Simulation summary

Calculations on G-phase MnAl<sub>12</sub> with PBEsol yield an electronic DOS in a window of about ±0.4 eV centered on the Fermi energy of 0.305 states/eV per atom. With r²SCAN+rVV10, we obtain for tetragonal ScPdGa<sub>5</sub> (space group P4/mmm, tetragonal) an electronic DOS in a window of about ±0.4 eV centered on the Fermi energy of 0.310 states/eV per atom. Calculations on tetragonal Cu<sub>10</sub>Zn<sub>8</sub>InSn (space group I4/mmm, tetragonal) with LDA yield a calculated E<sub>g</sub> of 0.00 eV. Calculations on the point defect Vac<sub>Sn</sub><sup>×</sup> in rhombohedral ordered Sn<sub>0.125</sub>Ge<sub>0.75</sub>Si<sub>0.125</sub> (space group R3, rhombohedral) (32-atom supercell, elemental reference states) with MS-B86bl (remark: doubtful: it includes the strain energy of another functional's geometry) yield an E<sub>f</sub> of 1.67 eV. With r²SCAN, we obtain for Mo substituting for Ge (site 2 of 3) in CaGe2O5 (space group P-1) (1 in 12) a total spin magnetic moment of the cell of 2 Bohr magnetons and a maximum site-projected spin moment of 1.185 Bohr magnetons. Calculations on the point defect Sn<sub>Bi</sub> in triclinic SrBiNO<sub>5</sub> (space group P1, triclinic) (on 1 of 4 sublattice sites) with PBEsol (remark: doubtful: it relaxed to a cell whose proportions differ from the given one's by over 8%) yield a substitutional energy of 0.32 eV. Calculations on the (100) orthorhombic Fe<sub>2</sub>CoNi<sub>3</sub> surface (space group Cmmm, orthorhombic) (6.9 Å thick) with r²SCAN+rVV10 (remark: doubtful) yield an electron spin polarization in an energy window around E<sub>F</sub> of -70.73 %. With HSE06, we obtain for the (11-20) surface of SrTiSb2 (space group R-3m) (4.1 Å film) a calculated direct band gap of 1.424 eV. Calculations on a neutral As interstitial in CaMg2PAs (space group P3m1) (30-atom cell) with DD-RSH-CAM yield a calculated largest energy gap near the Fermi level of 1.110 eV, a calculated highest occupied to lowest unoccupied eigenvalue gap of 0.000 eV, a total spin magnetic moment of the cell of 1 Bohr magnetons and a maximum site-projected spin moment of 0.211 Bohr magnetons. Calculations on the (010) orthorhombic Pb<sub>4</sub>SnSe<sub>2</sub>Te<sub>3</sub> surface (space group Imm2, orthorhombic) (6.3 Å thick) with HSE06 yield a mean nearest-neighbour distance of 2.892 angstrom, a slab thickness between the outermost nuclei of 3.732 angstrom and a shortest nearest-neighbor distance of 2.683 angstrom. With PBEsol, we obtain for the point defect S<sub>N</sub> (next to 6 Hf) in trigonal ordered Hf<sub>0.5</sub>Zr<sub>0.25</sub>Ti<sub>0.25</sub>N (space group P3m1, trigonal) (on 1 of 16 sublattice sites) (remark: doubtful) a substitutional energy of 2.75 eV. Calculations on the (110) cubic TiTaNbIr surface (space group F-43m, cubic) (6.7 Å thick) with r²SCAN+SOC yield a workfunction of 4.49 eV. With HSE06, we obtain for the point defect S<sub>N</sub> in rhombohedral Hf<sub>2</sub>InN (space group R-3m, rhombohedral) (on 1 of 7 sublattice sites) (remark: doubtful: it includes the strain energy of another functional's geometry) a substitutional energy of 1.75 eV. Calculations on the point defect Pb<sub>Ag</sub> (site 1 of 3) in tetragonal ordered Ag<sub>3</sub>Ta<sub>0.5</sub>Nb<sub>0.5</sub>Te<sub>4</sub> (space group P-4m2, tetragonal) (on 1 of 12 sublattice sites) with PBEsol (remark: doubtful: two programs disagree under PBEsol) yield a total spin magnetic moment of the cell of 0.452 Bohr magnetons. With rVV10, we obtain for rhombohedral ordered GeTe<sub>0.25</sub>Se<sub>0.75</sub> (space group R-3m, rhombohedral) an elastic stiffness constant C<sub>44</sub> of 11.76 GPa, a maximum zone-centre phonon frequency ω<sub>max</sub> of the modelled cell of 227.0 1/cm, an energy relative to the composition-weighted average of GeTe and GeSe in their R-3m forms of 5.482 meV per atom and a VRH Poisson's ratio of 0.248. With SevenNet-l3i5 (machine-learned potential), we obtain for CoPd2PtNi8B4 (space group Cm) an E<sub>f</sub> of -0.23 eV per atom. With HSE06, we obtain for a (001) slab of tetragonal CdS (cadmium(II) sulfide) (space group P4<sub>2</sub>/mnm, tetragonal) (10.4 Å thick) a calculated E<sub>g</sub> of 2.51 eV. When bulk CdS (wurtzite, P63mc) is measured, the band gap is 2.42 eV (at Γ). With r²SCANh, we obtain for the point defect Vac<sub>Sc</sub><sup>×</sup> (site 4 of 5) in rhombohedral YSc<sub>5</sub>InN<sub>7</sub> (space group R3m, rhombohedral) (42-site supercell) (remark: doubtful: the run may have ended in a false, metastable or unconverged electronic or spin state) a calculated largest energy gap near the Fermi level of 1.125 eV, a total spin magnetic moment of the cell of 1 Bohr magnetons and a maximum site-projected spin moment of 0.171 Bohr magnetons. Calculations on a neutral H interstitial in Pt5AlSn (space group P4/mmm) (28-atom cell) with r²SCAN yield a largest atomic shift in the host crystal of 0.208 angstrom. Calculations on the point defect Cl<sub>i</sub><sup>×</sup> in trigonal CsCdVCl<sub>6</sub> (space group P312, trigonal) (27-atom supercell, elemental reference states) with r²SCAN+D3(BJ) (remark: doubtful: the cells may be in different spin or electronic states, so their differences needn't come from the stated change) yield an E<sub>f</sub> of -0.71 eV. With r²SCAN+rVV10, we obtain for the point defect Vac<sub>O</sub><sup>×</sup> (next to 1 Al and 1 Mo) in trigonal Sr<sub>3</sub>Al<sub>2</sub>MoO<sub>9</sub> (space group P-3m1, trigonal) (45-atom supercell, elemental reference states) (remark: doubtful: it includes the strain energy of another functional's geometry) an E<sub>f</sub> of 5.23 eV. Calculations on trigonal Sc<sub>2</sub>Pd<sub>3</sub>Al (space group P-3m1, trigonal) with HSE06 yield a calculated E<sub>g</sub> of 0.00 eV. Calculations on Y5Ir2Pb (space group Fmmm) with HISS yield an electronic DOS in a window of about ±0.4 eV centered on the Fermi energy of 0.718 states/eV per atom. Calculations on a (110) surface slab of Ca<sub>2</sub>YZn<sub>3</sub> (≈8-Å-thick layer) with PBEsol yield an electronic DOS in a window of about ±0.2 eV centered on the Fermi energy of 1.013 states/eV per atom.